Simulation summary

| Formula | Space group | System | Theory | Remark | Result | lab value |
|---|---|---|---|---|---|---|
| zircon-type ZrSiO4 | - | point defect Rh_Zr, sublattice concentration 1/6 | optB88-vdW | doubtful: the moment doesn't fit the electron count, so bands are partly filled on this k-mesh | calculated widest gap near the Fermi level 1.818 eV; calculated gap between filled and empty levels 0.000 eV | undoped ZrSiO4 (body-centred tetragonal, I41/amd): band gap 6.5 eV (approximate experimental value) |
| SnNiSb | R-3m, rhombohedral | (0001)-oriented surface, 14.1 Å thick | GGA-PBEsol | - | work function 4.53 eV | - |
| hexagonal WC | P-6m2 | S substituting for C, 1 in 18 | PET-MAD-S 1.6 (machine-learned potential) | - | substitution energy 1.36 eV | - |
| TiZrBa2O6 | P4mm, tetragonal | point defect Nb_Zr, sublattice concentration 1/4 | r²SCAN | doubtful | net spin moment of the cell 0.333 μB; largest spin moment on one atom 0.043 μB | - |
| ZrHf5S3 | R3, rhombohedral | - | AM05 | doubtful: it includes the strain energy of another functional's geometry | energy of mixing from Zr2S and Hf2S in the P-3m1 structure 1.259 meV/atom | - |
| silicon | P2221, orthorhombic | point defect As_Si (site 7 of 7), sublattice concentration 1/36 | GAM | - | calculated widest gap near the Fermi level 1.144 eV; calculated gap between filled and empty levels 0.000 eV | undoped Si (Fd-3m): band gap 1.11 eV (indirect) |
| TaCaN2 | R-3m, rhombohedral | (10-10)-oriented surface, 9.1 Å thick | r²SCAN | - | density of states within about 0.2 eV of the Fermi level 0.414 states/eV per atom | - |
| AuPd2Y3Mg3 | P-62m, hexagonal | - | r2SCAN+SOC | - | volume 21.9 Å³ per atom | - |
| B20 AlPt | P213, cubic | point defect In_Pt, sublattice concentration 1/16 | HISS | - | density of states within about 0.4 eV of the Fermi level 0.141 states/eV per atom | - |
| BiZr | P4/nmm, tetragonal | - | DFT-LDA | - | density of states within about 0.2 eV of the Fermi level 0.587 states/eV per atom; mean Fermi velocity 4.990 10⁵ m/s | - |
| RhVSb | F-43m, cubic | - | DFT-LDA | - | density of states within about 0.2 eV of the Fermi level 0.927 states/eV per atom; mean Fermi velocity 1.616 10⁵ m/s; spin polarisation near the Fermi level 98.74 %; largest spin moment on one atom 1.076 μB | - |
| Ca2Ir2InSn3 | Cm | (010) surface, 8.7 Å film | HSE | doubtful: it includes the strain energy of another functional's geometry | surface energy 1.17 J/m² | - |
| AgPd6Fe2 | - | (001) film, roughly 8 angstroms thick, using the ordered phase's crystallographic axes, outermost iron atoms replaced by cobalt | HSE | - | density of states within about 0.2 eV of the Fermi level 0.280 states/eV per atom; spin polarisation near the Fermi level -17.87 %; largest spin moment on one atom 2.603 μB | - |
| Au5Y4La | P4/mmm, tetragonal | (110)-oriented surface, 10.0 Å thick | HSE | - | work function 3.22 eV | - |
| Sn3Ge12Si | P3m1, trigonal | - | DFT-LDA | - | calculated gap between filled and empty levels 0.000 eV | - |
| Mo2TaTi | P4/mmm, tetragonal | point defect Hf_Ta, sublattice concentration 1/8 | r2SCAN+SOC | - | density of states within about 0.4 eV of the Fermi level 1.214 states/eV per atom | - |
| CaMgNi2In4 | Amm2 | (010) surface, 8.4 Å film | r²SCAN | - | mean distance to the nearest neighbour 2.639 Å; distance between the film's outermost nuclei 6.546 Å; shortest distance between two atoms 2.552 Å | - |
| kieserite-type H2NiSeO5 | - | point defect V_O^{0} (next to 2 H), 36-atom supercell | MS-B86bl | - | net spin moment of the cell 8 μB; largest spin moment on one atom 1.690 μB; median energy of the optical transitions 9.168 eV | - |
| CuSr2O2At | R-3m, rhombohedral | point defect Cu_At^{0}, 42-atom supercell | HSE | - | calculated widest gap near the Fermi level 2.708 eV; calculated gap between filled and empty levels 2.708 eV | - |
| calcium silicon nitride | Pna21, orthorhombic | point defect C_N (site 1 of 2), sublattice concentration 1/16 | r²SCAN | - | substitution energy 4.07 eV | - |
| MnHf2B2 | P4/mbm, tetragonal | - | HSEsol | - | density of states within about 0.4 eV of the Fermi level 0.258 states/eV per atom | - |
| Al2Au5 | P-1, triclinic | point defect Sn_Al, sublattice concentration 1/8 | HSE | - | substitution energy 0.68 eV | - |
| Sn2Sr3GeF18 | R32, rhombohedral | - | HSE | - | energy of formation -3.19 eV per atom | - |
| ZnMgSe2 | P3m1, trigonal | - | SCAN | doubtful: it includes the strain energy of another functional's geometry | energy of formation -1.10 eV per atom | - |